{"compound": "Cu3AgF6", "space_group": "C2/m", "method": "r2SCAN meta-GGA", "mean phonon frequency [cm-1]": 210, "Debye temperature of the mean phonon frequency [K]": 403, "widest phonon gap [cm-1]": 0, "zero point energy [meV/atom]": 39.1, "isochoric specific heat at 298 K [J/(g K)]": 0.544}
{"compound": "GaCu2F6", "space_group": "Pnnm", "method": "r2SCAN meta-GGA", "mean phonon frequency [cm-1]": 251, "Debye temperature of the mean phonon frequency [K]": 481, "widest phonon gap [cm-1]": 52, "zero point energy [meV/atom]": 46.6, "isochoric specific heat at 298 K [J/(g K)]": 0.625}
{"compound": "RuIrF6", "space_group": "R-3", "method": "r2SCAN meta-GGA", "mean phonon frequency (Ru) [cm-1]": 250, "mean phonon frequency (Ir) [cm-1]": 183, "mean phonon frequency (F) [cm-1]": 352}
{"compound": "Cu2O4Se", "space_group": "P2_13", "method": "r2SCAN meta-GGA", "mean phonon frequency (Cu) [cm-1]": 198, "mean phonon frequency (Se) [cm-1]": 252, "mean phonon frequency (O) [cm-1]": 431}
{"compound": "Ru2Ag2O7", "space_group": "C2/m", "method": "r2SCAN meta-GGA", "mean phonon frequency (Ag) [cm-1]": 98, "mean phonon frequency (Ru) [cm-1]": 262, "mean phonon frequency (O) [cm-1]": 403}
{"compound": "ZnSeO4·H2O", "space_group": "C2/c", "method": "r2SCAN meta-GGA", "mean phonon frequency (Zn) [cm-1]": 164, "mean phonon frequency (H) [cm-1]": 1697, "mean phonon frequency (Se) [cm-1]": 339, "mean phonon frequency (O) [cm-1]": 447}
{"compound": "Co2Ta4N", "space_group": "Fd-3m", "method": "r2SCAN meta-GGA", "mean phonon frequency (Ta) [cm-1]": 144, "mean phonon frequency (Co) [cm-1]": 195, "mean phonon frequency (N) [cm-1]": 554}
{"compound": "Nb2O3", "space_group": "C2/c", "method": "r2SCAN meta-GGA", "mean phonon frequency [cm-1]": 372, "Debye temperature of the mean phonon frequency [K]": 713, "widest phonon gap [cm-1]": 31, "zero point energy [meV/atom]": 69.1, "isochoric specific heat at 298 K [J/(g K)]": 0.404}
{"compound": "In2Mg3F8", "space_group": "C2/m", "method": "r2SCAN+rVV10", "mean phonon frequency (Mg) [cm-1]": 356, "mean phonon frequency (In) [cm-1]": 77, "mean phonon frequency (F) [cm-1]": 289}
{"compound": "Cd2P3I", "space_group": "C2/c", "method": "r2SCAN meta-GGA", "mean phonon frequency (Cd) [cm-1]": 89, "mean phonon frequency (P) [cm-1]": 304, "mean phonon frequency (I) [cm-1]": 74}
{"compound": "AuBa2N2", "space_group": "C2/c", "method": "r2SCAN meta-GGA", "mean phonon frequency (Ba) [cm-1]": 87, "mean phonon frequency (Au) [cm-1]": 45, "mean phonon frequency (N) [cm-1]": 449}
{"compound": "Pb3As2O8", "space_group": "P2_1/c", "method": "r2SCAN meta-GGA", "mean phonon frequency (Pb) [cm-1]": 71, "mean phonon frequency (As) [cm-1]": 319, "mean phonon frequency (O) [cm-1]": 407}
{"compound": "Ge2Sb2Se5", "space_group": "P-3m1", "method": "r2SCAN+rVV10", "mean phonon frequency [cm-1]": 114, "Debye temperature of the mean phonon frequency [K]": 220, "widest phonon gap [cm-1]": 0, "zero point energy [meV/atom]": 21.3, "isochoric specific heat at 298 K [J/(g K)]": 0.278}
{"compound": "Zn2CdMgS4", "space_group": "I-42m", "method": "r2SCAN meta-GGA", "mean phonon frequency (Mg) [cm-1]": 268, "mean phonon frequency (Cd) [cm-1]": 103, "mean phonon frequency (Zn) [cm-1]": 143, "mean phonon frequency (S) [cm-1]": 259}
{"compound": "AlCr3B4", "space_group": "Pmmm", "method": "r2SCAN meta-GGA", "mean phonon frequency [cm-1]": 473, "Debye temperature of the mean phonon frequency [K]": 907, "widest phonon gap [cm-1]": 60, "zero point energy [meV/atom]": 87.9, "isochoric specific heat at 298 K [J/(g K)]": 0.583}
{"compound": "alpha-MoHg2O4", "method": "r2SCAN+rVV10", "mean phonon frequency (Hg) [cm-1]": 83, "mean phonon frequency (Mo) [cm-1]": 277, "mean phonon frequency (O) [cm-1]": 424}